Calculated properties

With r2SCAN meta-GGA, we obtain for orthorhombic CuZrTiO$_{5}$ [#19] a rms displacement at 298 K (Ti, a) of 0.057 Å, a rms displacement at 298 K (Ti, b) of 0.069 Å, a rms displacement at 298 K (Ti, c) of 0.078 Å, a rms displacement at 298 K (O, a) of 0.087 Å, a rms displacement at 298 K (O, b) of 0.085 Å and a rms displacement at 298 K (O, c) of 0.087 Å.